formula  space group  case  method  result
purple plague (Al₂Au)  Fm3̄m  Pt on the Al site, 1 in 16  SCAN  electronic density of states near the Fermi level (within about 0.4 eV) 0.334 states/eV per atom
Al₃CuGe₂Sc₂Y  Amm2  (010) slab, 11.8 Å film  vdW-DF  WF 3.14 eV